* BaSrIr4CuSb3 [I212121]: r²SCAN density of electronic states g(E) within roughly 0.4 eV on either side of the Fermi level 0.518 states/eV per atom, mixing energy relative to Sr2Ir4CuSb3 and Ba2Ir4CuSb3 in the P-4m2 structure 1.427 meV atom⁻¹
* Bi2Sb2Se3Te3 [P2/m], sheet, 1 layer: HISS+SOC theoretical E_gap 0.60 eV
* P4N6O [Pnnm]: GW (G₀W₀@PBE) theoretical width of the largest electronic gap close to EF 6.285 eV, theoretical energy gap between occupied and unoccupied states 6.285 eV
* AlNiCoZrLu [Pmm2]: MACE-MPA-0 (machine-learned potential) θD from the mean sound velocity 277.8 K
* Zr6NO2 (001) [Pnnm], 19.4 Å film: HSE density of electronic states g(E) within roughly 0.2 eV on either side of the Fermi level 0.399 states/eV per atom
* Ga2HgSe3Te [P1], Ag_Hg, 1 in 5: r²SCAN theoretical width of the largest electronic gap close to EF 1.117 eV, theoretical energy gap between occupied and unoccupied states 0.000 eV
* InTl2RbBr4 [P2/m], Hg_Tl (site 1 of 2), 1 in 8: GGA-PBEsol substitutional energy 1.45 eV
* Ga12TiY3 [P4/mmm], neutral V_Ga (site 3 of 5), 32-atom cell: r²SCAN density of electronic states g(E) within roughly 0.4 eV on either side of the Fermi level 0.390 states/eV per atom
* Fe4NiAl5 [P4/mmm], (110) surface, 4.0 Å film: GGA-PBEsol vacuum work function 4.50 eV
* Bi4AgCuPt2 [P2/m]: r²SCAN volume per atom 23.5 Å^3/atom
* ordered In0.75Al0.25N [Pmn21], neutral V_In (site 2 of 3), 32-atom cell, from the pure elements: r²SCAN energy of formation 6.04 eV
* Pt3PdGe2 [Pmc21], neutral V_Pt (site 3 of 3), 24-atom cell: MS0 density of electronic states g(E) within roughly 0.4 eV on either side of the Fermi level 0.220 states/eV per atom